Simulation summary

With HSE06-D3(BJ)//r²SCAN+rVV10, we obtain for the etch step (*Ge)(*Si)SiCl2 → the surface without it + SiCl2(g) (SiCl2 leaving; once the site has reacted with 1 Cl2; Ge in place of one of the site's Si neighbours) on Si(100)-(2×1), with one Cl on each dimer atom (1.18 nm² cell) (remark: r2SCAN+rVV10 missed its lab check on desorption; includes the strain of a crowded layer) a reaction energy with the separated products as the final state of 1.67 eV. Calculations on SiClOC(CH3)(CHC(CH3)(O))* → acac* + SiCl* on the Si-terminated PtSi(011) surface (b < a < c) (acac: acetylacetonate) with optB88-vdW//rev-vdW-DF2 (remark: not checked against measurements) yield an energy change of the surface reaction, each species adsorbed on its own of 0.69 eV. Calculations on Ti(NH3)Cl2(a) → TiCl2(a) + NH3(a), TiN(100), N/Ti termination with rev-vdW-DF2 (remark: this method puts whole depositions too far uphill) yield an energy change of the surface reaction, each species adsorbed on its own of 0.06 eV. With r²SCAN+rVV10, we obtain for the reaction [C4H12NSi]* + Ru(tmm)(CO)3 → [C4H12NSi]Ru(tmm)(CO)2* + CO (Ru(tmm)(CO)3 = tricarbonyl(trimethylenemethane)ruthenium) at a full inhibitor layer of bis(dimethylamino)dimethylsilane (bound by SiMe2(NMe2)2 + H* → SiC4H12N* + C2H7N; 2.0 per nm²), less one molecule per cell, on amorphous TiO2 with 4.1 OH per nm² (1.46 nm² cell) (remark: not checked against measurements; one patch of a glass that a learned potential made) an energy of the adsorbed products relative to the separated reactants of 0.95 eV and a reaction energy from the separated reactants to the separated products of 1.22 eV. With r²SCAN+rVV10//rev-vdW-DF2, we obtain for the decomposition of surface-bound BHF2 to surface-bound BF2 and hydrogen adatom on Mo(110) (remark: not checked against measurements) an energy change of the surface reaction, each species adsorbed on its own of 0.02 eV. Calculations on the reaction CH3C(CH3)CHC(CH3)CH3* → Hdmpd* + H* on Ru(10-11) (Hdmpd: 2,4-dimethyl-1,3-pentadiene) with RPBE//rev-vdW-DF2 (remark: not checked against measurements) yield an energy change of the surface reaction, each species adsorbed on its own of -0.90 eV. Calculations on the adsorbate reaction BCl* + H* ⟶ HCl* + B* on the (111) surface of copper with optB88-vdW//rev-vdW-DF2 (remark: not checked against measurements) yield an energy change of the surface reaction, each species adsorbed on its own of 2.15 eV. Calculations on the ligand dissociation step Al(C2H5)2(acac)(ad) → Al(C2H5)2(ad) + acac(ad) on the Al/Ni-terminated (110) face of NiAl (acac: acetylacetonate) with optB88-vdW//rev-vdW-DF2 (remark: this method puts whole depositions too far uphill) yield an energy change of the surface reaction, each species adsorbed on its own of 0.42 eV. With RPBE//rev-vdW-DF2, we obtain for the reaction SiI* + H* → HI* + Si* on Si-terminated CoSi2(111) (remark: not checked against measurements) an energy change of the surface reaction, each species adsorbed on its own of 1.39 eV. Calculations on F–H bond cleavage in adsorbed HF, leaving F* and H*, on CoSi(100) with mixed Co/Si termination with rev-vdW-DF2 (remark: not checked against measurements) yield an energy change of the surface reaction, each species adsorbed on its own of -1.08 eV. With rev-vdW-DF2, we obtain for the reaction SiH4* + Cl* → SiH3* + HCl* on Si-terminated C54-TiSi2(111) precovered with 10.3 Cl per nm² (in-plane cell area 1.36 nm²) (remark: not checked against measurements; the surface itself rearranges; the layer rearranges into a lower form than its reference; an adsorbed state may be short-lived; the layer has a lower arrangement that the search missed; may include a further rebuilding of the surface) an energy change of the surface reaction, each species adsorbed on its own of 0.88 eV. Calculations on the reaction Ta(N(CH3)2)5* + H* → Ta(N(CH3)2)4* + HN(CH3)2* on Si-terminated TaSi2(10-12) with r²SCAN+rVV10//rev-vdW-DF2 (remark: this method puts whole depositions too far uphill) yield an energy change of the surface reaction, each species adsorbed on its own of -1.84 eV. Calculations on the reaction N-H* + Ru(PhEt)(Et-chd) → N-Ru(Et-chd)(PhEt·H)* (Ru(PhEt)(Et-chd) = (1-ethyl-1,4-cyclohexadiene)(ethylbenzene)ruthenium) on a-Si3N4 with 4.3 NH2/nm² and 4.3 NH/nm² (A = 1.16 nm² per cell) with rev-vdW-DF2//r²SCAN+rVV10 (remark: not checked against measurements; its edge-sharing tetrahedra may be unusually reactive; one patch of a glass that a learned potential made; the reference surface relaxed to a lower form; the slab has a lower form) yield an energy of the adsorbed products relative to the separated reactants of 0.31 eV. Calculations on the decomposition of adsorbed Ti(CH3CH(CH2)CH3)(CH3)Cl2 to adsorbed Ti(CH3C(CH2)CH3)(CH3)Cl2 and an adsorbed hydrogen atom on the aluminum-terminated (110) surface of Al3Ti with optB88-vdW//rev-vdW-DF2 (remark: this method puts whole depositions too far uphill) yield an energy change of the surface reaction, each species adsorbed on its own of 0.43 eV. With rev-vdW-DF2, we obtain for the reaction Mo((CH3)3CNH)(NH2)* + H* → Mo(NH2)* + (CH3)3CNH2* on Mo/N-terminated β-Mo2N(001) (remark: this method puts whole depositions too far uphill; the program warned about an electronic state) an energy change of the surface reaction, each species adsorbed on its own of 1.09 eV. Calculations on the reaction CH3CH(C)NCHCNCCH2* → CH3CH(C)NCHCNCCH* + H* on Ni(111) with RPBE//rev-vdW-DF2 (remark: not checked against measurements) yield an energy change of the surface reaction, each species adsorbed on its own of -0.18 eV. With rev-vdW-DF2//r²SCAN+rVV10, we obtain for the reaction O-H* + RuO4 → O-RuO3(OH)* on amorphous Al2O3 with 7.2 OH/nm² (A = 1.11 nm² per cell) (remark: not checked against measurements; one patch of a glass that a learned potential made; other bonds change too; the slab has a lower form) an energy of the adsorbed products relative to the separated reactants of 0.13 eV. With rev-vdW-DF2//r²SCAN+rVV10, we obtain for the reaction Al(CH3)3(g) → Al(CH3)2* + CH3* (dissociative adsorption; Al(CH3)2 goes to the N atom and CH3 to the Ga atom) at two bonded surface atoms (bare Ga and bare N) on clean GaN (10-10) facet (A = 1.32 nm² per surface cell) (remark: not checked against measurements) a reaction energy relative to the separated reactants of -2.61 eV. Calculations on the reaction Si-C + H2 → Si-H + H-C of one molecule with one Si-C bond in hydrogenated amorphous SiCN with 39 atomic percent hydrogen (simulated as Si36N22C28H54) (site-averaged over 3 representative bonds) with PBE0-D3(BJ) on r²SCAN+rVV10 geometries (remark: the same calculation in r2SCAN+rVV10 missed its lab check on reaction energies; the glass is a bond-switching model) yield a ΔE_rxn (vs. free molecule + empty glass, negative = favourable) of 1.44 eV. Calculations on the reaction RuCl4* + SiH3* → RuCl3* + SiH3Cl* on Ru/Si-terminated CsCl-type RuSi(110) with rev-vdW-DF2 (remark: this method puts whole depositions too far uphill) yield an energy change of the surface reaction, each species adsorbed on its own of -0.32 eV. With HSE06-D3(BJ)//r²SCAN+rVV10, we obtain for the reaction O-H* + HfCp(NMe2)3 → O-Hf(C5H5)(NMe2)2* + HNMe2 (HfCp(NMe2)3 = (cyclopentadienyl)tris(dimethylamido)hafnium) at a full inhibitor layer of (dimethylamino)trimethylsilane (bound by SiMe3(NMe2) + H* → SiC3H9* + C2H7N; 2.8 per nm²) on amorphous SiO2 with 4.1 OH/nm² (A = 1.45 nm² per cell) (remark: not checked against measurements; one patch of a glass that a learned potential made; the slab has a lower form) a reaction energy from the separated reactants to the separated products of 0.55 eV. Calculations on the surface reaction Si3H8* → SiH3SiHSiH3* + H* on the Ni-terminated δ-Ni2Si(100) surface (axes b < a < c) with RPBE//rev-vdW-DF2 (remark: not checked against measurements; an adsorbate has partly split; a bond is so stretched that an adsorbate may be little more than its pieces) yield an energy change of the surface reaction, each species adsorbed on its own of -0.66 eV. Calculations on the splitting of an adsorbed H2 molecule into 2 H adatoms on O-precovered Rh(111), O coverage 9.9 nm⁻² (in-plane cell area 1.01 nm²) with RPBE//rev-vdW-DF2 (remark: not checked against measurements; the search may have missed a lower arrangement of the layer) yield an energy change of the surface reaction, each species adsorbed on its own of 0.26 eV. Calculations on SiCl4* → SiCl3* + Cl* on the Si-terminated Mo5Si3(110) surface with r²SCAN+rVV10//rev-vdW-DF2 (remark: not checked against measurements) yield an energy change of the surface reaction, each species adsorbed on its own of -1.55 eV.